Computed values

Experiment gives Ar (solid, Fm-3m) at ambient pressure a band gap of 13.85 eV (exciton series limit, solidified gas, electron energy loss). We ran vdW-DF-cx on fcc Ar [Fm-3m] (at 3 GPa) and found that its calculated minimum direct band gap is 9.285 eV.
When trigonal Ga₇AlTe₂Se₆ [P3m1] is calculated with MN12-SX, the calculated minimum direct band gap is 1.665 eV.
We ran DFT-HSE06 on trigonal Cd₂Be₄Se₃Te₃ [P3m1] (under biaxial strain of +1.6% in the (0001) plane) and found that its calculated minimum direct band gap is 1.410 eV, its strain-induced change in total energy is 3.805 meV/atom and its average in-plane normal stress (+ tensile, − compressive) is 1.659 GPa.
When C4H12I4N2 [P-1] is calculated with HSE06+D3, the calculated minimum direct band gap is 2.912 eV and the hole effective mass (harmonic mean over directions) is 1.353 m₀.
We ran DFT-HSE06 on tetragonal BaSrCa₄P₂As₂ [I4mm] and found that its calculated minimum direct band gap is 2.509 eV.
We ran DFT-HSE06 on AgZnNbO4 [I-4] (+1.5% biaxial strain in the (001) plane) and found that its calculated minimum direct band gap is 4.415 eV, its strain-induced change in total energy is 0.694 meV/atom and its average in-plane normal stress (+ tensile, − compressive) is 0.554 GPa.
We ran HSE06+D3(BJ) on triclinic C₆H₆N₂O₂Te [P1̄] (under biaxial strain of +1% in the (001) plane) and found that its calculated minimum direct band gap is 3.069 eV and its hole effective mass (harmonic mean over directions) is 2.128 m₀.
We ran PBE0 on rhombohedral Pb₂Y₂ZnW₂O₁₂ [R3̄] (under biaxial strain of -0.5% in the (0001) plane) and found that its calculated minimum direct band gap is 4.554 eV.
We ran r²SCAN0 on trigonal ScInPbCl₆ [P312] and found that its calculated minimum direct band gap is 5.392 eV.
We ran HSEsol on trigonal KZnCoH₆ [P312] (keeping the RbZnCoH₆ lattice) and found that its calculated minimum direct band gap is 3.890 eV.
When monoclinic HfSe₃ [P2₁/m] (ε = +2% along [100], all other strain components zero) is calculated with HSE06+D3, the calculated minimum direct band gap is 1.350 eV, the strain-induced change in total energy is 2.725 meV/atom and the applied uniaxial stress (σ > 0 for tension) is 1.840 GPa.
When hexagonal NaICl₂ [P6₃/mmc] is calculated with DFT-HSE06, the calculated minimum direct band gap is 2.655 eV and the hole effective mass (harmonic mean over directions) is 1.344 m₀.
We ran DFT (LDA) on monoclinic RbK₂Ag₃C₆ [C2/m] and found that its calculated minimum direct band gap is 2.636 eV.
We ran DFT-HSE06 on monoclinic Pb₂Sn₆Se₇S [Cm] and found that its calculated minimum direct band gap is 1.082 eV.
When unstrained SrCu2O2 (tetragonal, I41/amd) is measured, the band gap is 3.3 eV (direct). We ran DFT-HSE06 on tetragonal SrCu₂O₂ [I4₁/amd] ((100)-plane biaxial strain: +2%, cell clamped out of plane) and found that its calculated minimum direct band gap is 3.227 eV, its hole effective mass (harmonic mean over directions) is 0.959 m₀, its strain-induced change in total energy is 7.448 meV/atom and its average in-plane normal stress (+ tensile, − compressive) is 3.752 GPa.
When monoclinic InSbF₆ [C2/m] (-1.5% [100] uniaxial strain) is calculated with DFT-HSE06, the calculated minimum direct band gap is 4.801 eV, the hole effective mass (harmonic mean over directions) is 1.052 m₀, the strain-induced change in total energy is 0.345 meV/atom and the applied uniaxial stress (σ > 0 for tension) is -0.337 GPa.